KCrSnO4 (potassium chromium tin oxide) (#6) by r2SCAN+U shifted to the HSE06 gap => RI (long-wavelength limit) 1.81, ion-clamped dielectric constant 3.29, 589 nm refractive index 1.85, Δn(λ → ∞) 0.147, 589 nm birefringence 0.162, Abbe no. 34
Ag3TeI (#146) by r2SCAN+rVV10 shifted to the HSE06 gap => RI (long-wavelength limit) 2.89, ion-clamped dielectric constant 8.33, 589 nm refractive index 3.25, Δn(λ → ∞) 0.093, 589 nm birefringence 0.118, direct-transition absorption onset at α = 1 × 10⁴ cm⁻¹ 1.64 eV
TlCuIF2 (P21/m) by r2SCAN shifted to the HSE06 gap => RI (long-wavelength limit) 2.31, ion-clamped dielectric constant 5.33, 589 nm refractive index 3.15, Δn(λ → ∞) 0.305, 589 nm birefringence 1.135, direct-transition absorption onset at α = 1 × 10⁴ cm⁻¹ 1.95 eV
RbTlCO3 (C2/m) by r2SCAN shifted to the HSE06 gap => RI (long-wavelength limit) 1.76, ion-clamped dielectric constant 3.09, 589 nm refractive index 1.80, Δn(λ → ∞) 0.134, 589 nm birefringence 0.151, Abbe no. 23
Bi5CuS8 (bismuth copper sulfide) (#5) by r2SCAN shifted to the HSE06 gap => RI (long-wavelength limit) 3.50, ion-clamped dielectric constant 12.2, 589 nm refractive index 4.43, Δn(λ → ∞) 0.278, 589 nm birefringence 0.646, direct-transition absorption onset at α = 1 × 10⁴ cm⁻¹ 1.57 eV
NaInSeS (#24) by r2SCAN+rVV10 shifted to the HSE06 gap => RI (long-wavelength limit) 2.18, ion-clamped dielectric constant 4.76, 589 nm refractive index 2.31, Δn(λ → ∞) 0.078, 589 nm birefringence 0.066, direct-transition absorption onset at α = 1 × 10⁴ cm⁻¹ 2.76 eV
Na2Cu2US4 (C2/m) by r2SCAN shifted to the HSE06 gap => RI (long-wavelength limit) 2.43, ion-clamped dielectric constant 5.91, 589 nm refractive index 2.70, Δn(λ → ∞) 0.313, 589 nm birefringence 0.663, direct-transition absorption onset at α = 1 × 10⁴ cm⁻¹ 2.41 eV
C10H4O2S4 (#2) by r2SCAN+rVV10 shifted to the HSE06 gap => RI (long-wavelength limit) 2.15, ion-clamped dielectric constant 4.64, 589 nm refractive index 2.47, Δn(λ → ∞) 0.691, 589 nm birefringence 1.242, direct-transition absorption onset at α = 1 × 10⁴ cm⁻¹ 1.82 eV
Cu2SiS3 (Imm2) by r2SCAN shifted to the HSE06 gap => RI (long-wavelength limit) 2.75, ion-clamped dielectric constant 7.55, 589 nm refractive index 3.05, Δn(λ → ∞) 0.038, 589 nm birefringence 0.301, direct-transition absorption onset at α = 1 × 10⁴ cm⁻¹ 1.37 eV
CoSc2TiO6 (cobalt scandium titanium oxide) (#146) by r2SCAN+U shifted to the HSE06 gap => RI (long-wavelength limit) 2.14, ion-clamped dielectric constant 4.59, 589 nm refractive index 2.21, Δn(λ → ∞) 0.065, 589 nm birefringence 0.070, Abbe no. 24
BaCe2O4 (barium cerium oxide) (#62) by r2SCAN+U shifted to the HSE06 gap => RI (long-wavelength limit) 2.01, ion-clamped dielectric constant 4.04, 589 nm refractive index 2.10, Δn(λ → ∞) 0.024, 589 nm birefringence 0.026, direct-transition absorption onset at α = 1 × 10⁴ cm⁻¹ 2.35 eV
Rb2KGdI6 (rubidium potassium gadolinium iodide) (#5) by r2SCAN+rVV10 shifted to the HSE06 gap => RI (long-wavelength limit) 1.73, ion-clamped dielectric constant 3.01, 589 nm refractive index 1.77, Δn(λ → ∞) 0.006, 589 nm birefringence 0.006, Abbe no. 29